BaGaF5 (P212121)
functional: r2SCAN
electronic dielectric constant: 2.33
ε0 − ε∞: 6.68
refractive index: 1.53
Δn: 0.019
reflectivity below the band gap: 0.044
electronic polarisability: 7.16 Å³ per formula unit

CaNiF5 (C2/c)
functional: HSE06
electronic dielectric constant: 2.38
refractive index: 1.54
Δn: 0.052
reflectivity below the band gap: 0.046
electronic polarisability: 7.19 Å³ per formula unit